We ran r²SCAN+rVV10 on a neutral S atom on N's site in GaN(0001) with adsorbed H (θ_H = 0.75 ML, cell area 1.05 nm²) (remark: this method missed its lab check; the polar slab has an unscreened field; the reference has a trapped carrier, so it depends on that one's depth) and found that its segregation energy from the sixth atomic layer to the second atomic layer (negative if favourable) is -1.57 eV and its segregation energy from the sixth atomic layer to the fourth atomic layer (negative if favourable) is -0.51 eV.